bare β-Si3N4(10-10), W atom (in F4W; bonded to 4 F, and to 2 N of the surface) of reacted WF6 (split into F4W (on N) and 2 × F (on Si)), coverage 0.76 per nm² by r²SCAN ΔSCF on r²SCAN+rVV10 geometries (remark: not checked against measurements; other products may be lower; less sure for a transition metal in a compound) → initial-state contribution to the W 4f7/2 core-level shift relative to W bonded to 6 F in gas-phase WF6 -1.20 eV